Calculated properties

KLiTaNbO6 in R3, 1 + 1 superlattice | DFT (PBEsol) | highest phonon frequency at q = 0 for the cell used in the calculation: 921.2 cm^-1
KLiTa2O6 in R3 | DFT (PBEsol) | highest phonon frequency at q = 0 for the cell used in the calculation: 934.5 cm^-1
ordered Ge0.5Sn0.5S0.5Se0.5 in P4/mmm, #123 | DFT-LDA | highest phonon frequency at q = 0 for the cell used in the calculation: 159.3 cm^-1
TiGeO4 in I-4m2, #119, 1 + 1 superlattice | DFT (PBEsol) | highest phonon frequency at q = 0 for the cell used in the calculation: 743.4 cm^-1